Simulation summary

HSE06 + spin-orbit coupling predicts that electrons in the conduction band of calcium gallium nitride (Ca<sub>3</sub>Ga<sub>2</sub>N<sub>4</sub>) (space group C2/c) has an absolute Seebeck coefficient S(T = 900 K) at doping level N = 1e+18 cm⁻³ of -478 μV K⁻¹, an absolute Seebeck coefficient S(T = 900 K) at doping level N = 1e+19 cm⁻³ of -285 μV K⁻¹ and an absolute Seebeck coefficient S(T = 900 K) at doping level N = 1e+20 cm⁻³ of -124 μV K⁻¹.
r2SCAN + spin-orbit coupling gives hole-type charge carriers in 57R-CSi an absolute Seebeck coefficient S(T = 900 K) at doping level N = 1e+18 cm⁻³ of 752 μV K⁻¹, an absolute Seebeck coefficient S(T = 900 K) at doping level N = 1e+19 cm⁻³ of 554 μV K⁻¹, an absolute Seebeck coefficient S(T = 900 K) at doping level N = 1e+20 cm⁻³ of 357 μV K⁻¹ and an absolute Seebeck coefficient S(T = 900 K) at doping level N = 1e+21 cm⁻³ of 168 μV K⁻¹.
HSE06 + spin-orbit coupling predicts that holes in Y2HfO5 (space group Cmcm) has an absolute Seebeck coefficient S(T = 900 K) at doping level N = 1e+18 cm⁻³ of 790 μV K⁻¹, an absolute Seebeck coefficient S(T = 900 K) at doping level N = 1e+19 cm⁻³ of 592 μV K⁻¹, an absolute Seebeck coefficient S(T = 900 K) at doping level N = 1e+20 cm⁻³ of 394 μV K⁻¹ and an absolute Seebeck coefficient S(T = 900 K) at doping level N = 1e+21 cm⁻³ of 201 μV K⁻¹.
r2SCAN + spin-orbit coupling predicts that hole-type charge carriers in ordered Mg<sub>0.25</sub>Zn<sub>0.75</sub>O (space group Cm) has an absolute Seebeck coefficient S(T = 900 K) at doping level N = 1e+18 cm⁻³ of 821 μV K⁻¹, an absolute Seebeck coefficient S(T = 900 K) at doping level N = 1e+19 cm⁻³ of 623 μV K⁻¹, an absolute Seebeck coefficient S(T = 900 K) at doping level N = 1e+20 cm⁻³ of 425 μV K⁻¹ and an absolute Seebeck coefficient S(T = 900 K) at doping level N = 1e+21 cm⁻³ of 234 μV K⁻¹.